Simulation summary

Task: estimate the HSEsol result for Mg4Mo2O9 [C2/c].
Answer: energy of formation -2.45 eV per atom

Q: What does r²SCAN give for YHg [Pm-3m]?
A: The energy of formation is -0.59 eV per atom.

Task: estimate the r²SCAN result for scheelite-type AgTcO4 [I41/a].
Answer: energy of formation -1.24 eV per atom

Task: estimate the r2SCAN+rVV10 result for LiSn4S8 [R-3m].
Answer: energy of formation -0.62 eV per atom